Computed values

HgIn4Sb4Se [R3m] (-0.8% uniaxial strain along [11-20]) was studied in r²SCAN, where its cell length a equals 4.612 Å, its unit cell dimension c equals 55.92 Å, its mass density equals 5.961 g/cm3, its mean NN distance equals 2.765 Å, its shortest Se–X distance (X in the first shell) equals 2.616 Å and its longest Se bond length in the first coordination shell equals 2.830 Å. Within r²SCAN, Zr<sub>3</sub>ReAl<sub>3</sub>Si<sub>2</sub> [P-62m] (uniaxial strain ε = +3% along [0001]) is found to have a cell length a of 6.546 Å, a unit cell dimension c of 4.234 Å, a mass density of 6.308 g/cm3, a mean NN distance of 2.654 Å, a shortest Si–X distance (X in the first shell) of 2.562 Å and a longest Si bond length in the first coordination shell of 2.874 Å. W<sub>4</sub>Ru<sub>2</sub>CoCu [Amm2] (uniaxial strain ε = -2% along [001]) was studied in r²SCAN, where its cell length a equals 2.766 Å, its unit cell dimension b equals 5.431 Å, its unit cell dimension c equals 14.93 Å, its mass density equals 15.69 g/cm3, its mean NN distance equals 2.669 Å and its shortest Ru–X distance (X in the first shell) equals 2.666 Å. Within HSE06, CsRbSn<sub>2</sub>O<sub>3</sub> [R-3m] is found to have a cell length a of 6.155 Å, a unit cell dimension c of 16.31 Å, a mass density of 4.690 g/cm3, a mean NN distance of 2.368 Å, a shortest O–X distance (X in the first shell) of 2.050 Å and a longest O bond length in the first coordination shell of 2.050 Å.